r2SCAN+rVV10 run on single adatom of W on Al(111) with one quarter of its top-layer sites taken by Ag (remark: a lower site may have been missed; the adatom is metastable, as it's lower once it enters or rearranges the surface; functionals disagree on its spin; the added element's arrangement is assumed) finished: shortest distance to an Al atom at the most stable adsorption site = 2.52 Å, vertical distance above the outermost atom of the clean surface, at the minimum-energy site = 1.81 Å, abs(μ_spin) on the adatom (Hirshfeld, lowest site) = 2.87 μB